DFT results

3-atom Al cluster on hydroxylated monoclinic HfO2(-111), with 2.3 terminal OH and 2.3 bridging OH per nm², lowest heaped or upright form by r²SCAN+rVV10 -> shortest Al-Al distance within the cluster 2.49 Å, shortest distance to a surface O atom 1.87 Å, net Hirshfeld spin moment on the cluster 0.6 μB, adhesion energy against the free cluster frozen in this shape (positive if bound) 3.42 eV